Calculations on trigonal barium disilicide in P-3m1, trigonal (+1.6% axial strain in the [11-20] direction) with DFT (PBEsol) yield a theoretical E_gap of 0.00 eV. Experimentally, unstrained BaSi2 (orthorhombic, BaSi2 type, Pnma) has a band gap of 1.3 eV (300 K, indirect; one of two listed values). With DFT (PBEsol), we obtain for BaSrHfS4 in Cmmm, orthorhombic ((001)-plane biaxial strain: +1%) (remark: doubtful) an electron band mass of 0.23 m_0. With DFT (r2SCAN), we obtain for LaZrAgN in Cmcm, orthorhombic ((100)-plane biaxial strain: -2%) a volume per atom of 19.2 Å^3/atom. Calculations on V2WCr2 in R-3m, rhombohedral with DFT (PBEsol) yield a volume per atom of 12.7 Å^3/atom. With RPA@PBEsol, we obtain for Co3Pd in P-6m2 (remark: doubtful: it includes the strain energy of another functional's geometry) an E_form of 0.03 eV atom⁻¹. With DFT (PBEsol), we obtain for Y2Cu2Al in Cmmm an E_form of -0.36 eV atom⁻¹. With DFT (PBEsol), we obtain for Pb3Hg2S4Te in Imm2 (remark: doubtful: it relaxed to a cell whose proportions differ from the given one's by over 8%) a volume per atom of 32.7 Å^3/atom. Calculations on Ag2CuAl5 in Cmmm, orthorhombic ((010)-plane biaxial strain: -1.5%) with PET-MAD-S 1.6 (machine-learned potential) yield a total energy per atom referenced to zero strain of 4.188 meV atom⁻¹ and a direction-averaged in-plane stress σ_ip (positive for tension) of -2.927 GPa.